crystal & case & theory & shortest bond from adsorbate O to surface Rh [Å] & C-H bond length within the adsorbate [Å] & C-O bond length within the adsorbate [Å] \\
\hline
CH$_3$O on Cl/Rh(111) at an Cl precoverage of 6.0 atoms/nm² & supercell area of 1.01 nm² & rev-vdW-DF2 & 2.06 & 1.10 & 1.43 \\